Computed values

O diffusion along the Σ11 (113)[1-10] symmetric tilt grain boundary in fcc Ir; r2SCAN meta-GGA (remark: this method missed its lab check); migration barrier of the interstitial O (along [1-10]) 1.46 eV; migration barrier of the interstitial O (along [33-2]) 1.95 eV
silicon-rich hydrogenated amorphous silicon nitride (SiN:H) with 13% H (modelled as Si52N56H16), reaction Si-Si + H2 → Si-H + H-Si of one molecule with one Si-Si bond, at one 2.26 Å bond picked for a low transition state, with the attacked Si bonded to 3 N and 1 Si, and the leaving Si to 3 N and 1 Si at angles of 96°, 109° and 122° to the bond, before the molecule comes; r2SCAN+rVV10 (remark: the glass is a bond-switching model); Bader charge of the attacked Si 2.72 e; Bader charge of the leaving Si 1.92 e